## threefold-coordinated Si with two O and one Si neighbours and an unpaired dangling bond, near the SiO₂/Si(001) interface (model 2), 0.9 Å into the amorphous SiO2 from interface 1, total charge 0, reaction: Si• + HCl → Si-Cl + H
HSE06 results
remark: one path at one site in one model; not checked against measurements
IS energy referenced to the separated reactants, neutral dangling bond and gas-phase HCl: 0.06 eV
energy change from the isolated neutral dangling bond and gaseous HCl to the final state: 0.29 eV
reaction energy at infinite separation of reactants and products: 0.27 eV

## wz-GaN with a cation-site La concentration of 33.3%, (0001) film at +2% biaxial strain, one quasi-random Ga32La16N48 cell
PBEsol results
remark: not checked against measurements; functionals disagree widely
piezoelectric coupling coefficient k_t^2: 8.7 %

## amorphous indium zinc oxide with an atomic In:Zn ratio of 1:1, In atom (bonded to 5 O; 3.91 Å from the defect) at an O vacancy holding one H (charge +1; as H on metal; the missing O was bonded to 4 In; nearest metals In at 2.1 Å, In at 2.2 Å, In at 2.2 Å, In at 2.4 Å and Zn at 3.5 Å)
r2SCAN results
remark: such values missed their lab check, which had only other elements; a learned potential made the glass
¹¹⁵In quadrupole coupling C_Q (eQV_zz/h): 210 MHz
asymmetry η_Q of the quadrupole coupling tensor: 0.23

## Al1 Ir1 (Pm3̄m, #221), point defect Nᵢ
r2SCAN + defect scattering theory results
remark: not checked against measurements; may not be converged with the cell's size; spin-orbit coupling would change it
dρ_0/dc (c → 0): 42.2 μΩ cm per at.%

## the aqueous cleavage of the Si-Si bond of SiH3-SiH3 (a cluster model of silicon) by water, 3 further explicit waters, in pure water, direct path with no adduct
ωB97M-V/C-PCM//B3LYP-D4 results
remark: this method missed its lab check
ΔG‡(25 °C, largest rise from reactants or any earlier minimum): 143.1 kJ/mol
log10(k_Eyring/s⁻¹) per bond at 25 °C in pure water: -12.3

## PF3 adsorbed on Mo(110) precovered with 3.4 I per nm², 1.75 nm² cell
rev-vdW-DF2 results
shortest interfacial P–Mo bond, adsorbate P to surface Mo: 2.34 Å
length of the longest F-P bond within the adsorbed species: 1.61 Å

## α-quartz SiO2 (P3221), Ge on Si's site next to interstitial F, charge 0, spin 1/2, about C1 symmetry, nucleus: Si with 4 O at 1.60 to 1.63 Å, 2.93 Å from the atom with the most spin
r2SCAN on HSE06 geometries results
remark: HSE06, which gave the structure, may spread the hole too far
spin density integrated over the atom's Voronoi cell: -0.001 electrons

## Mo in place of one Si atom 4.2 Å below the Si-terminated MnP-type RhSi(011) surface, axes b < a < c
BEEF-vdW on rescaled rev-vdW-DF2 geometries results
remark: the same calculation in rev-vdW-DF2 missed its lab check on pure metals; a whole plane shifted sideways, so it may depend on the slab's size
substitution energy of Mo for Si relative to bulk Mo and bulk Si: 3.40 eV

## bare Pt(111), reaction Ru(dmbd)(CO)3 → Ru(dmbd)(CO)2* + CO* (Ru(dmbd)(CO)3 = tricarbonyl(2,3-dimethylbutadiene)ruthenium), 1.07 nm² cell
optB88-vdW//r2SCAN+rVV10 results
remark: r2SCAN+rVV10 missed its lab check on barriers; its electronic state is in doubt; the adsorbed molecule has a nearly broken bond
activation barrier from the adsorbed state: 0.17 eV

## Al1 Re2 (I4/mmm, #139), Al lattice sites left vacant at random, 6.2 per 100 lattice sites, or 19% of the Al sites
PBEsol results
remark: a cell changed shape, which a film might not allow
RMS atomic displacement from lattice sites: 0.08 Å
largest principal strain against the perfect crystal at equal volume (in any cell, uncertain by up to 2 points): 3.5 %

## amorphous InGaZnO4 of low density (5.24 g/cm³), H atom (neighbours Zn at 1.64 Å (which has 3 O), Zn at 1.78 Å (4 O); nearest O at 2.50 and 2.72 Å) at an O vacancy holding one H (charge 0; as H on metal; the missing O was bonded to 1 Ga and 2 Zn; nearest metals Ga at 1.8 Å, Zn at 1.9 Å, Zn at 2.1 Å, Zn at 2.8 Å and Zn at 3.8 Å)
HSE06 on r2SCAN geometries results
remark: a learned potential made the glass; it may ionize in a larger cell; this form is never the stable one in HSE06
s-orbital spin population in the atom's PAW sphere: 0.023 electrons

## zinc-blende SiGe (F-43m), P on Ge's site next to a vacancy of Si, an ordered alloy, charge -2, spin 1/2, about Cs symmetry, nucleus: Si with 4 Ge at 2.40 Å, 6.24 Å from the atom with the most spin, mean of 2 alike
HSE06 results
remark: the isotropic part lacks core polarization
²⁹Si HFC A_xx (principal value of smallest magnitude): -5.75 MHz
²⁹Si principal hyperfine coupling constant (intermediate in magnitude): -6.05 MHz
silicon-29 hyperfine interaction along the principal axis of strongest coupling: -8.89 MHz